Computed values

AM05 predicts that Na2AlH5 in P4/mmm, tetragonal (+3.6% (110) biaxial strain) has an effective mass of electrons of 0.43 m_e.

rev-vdW-DF2 predicts that Ge3SSe3Te2 in P3m1, trigonal has an atomic volume of 24 Å^3/atom.

HSE06 predicts that LiSc2CSn in P4/mmm, tetragonal has a theoretical energy gap of 0.0 eV.

HSE06 gives Li2Al2SiS6 in Cc, monoclinic an atomic volume of 21 Å^3/atom.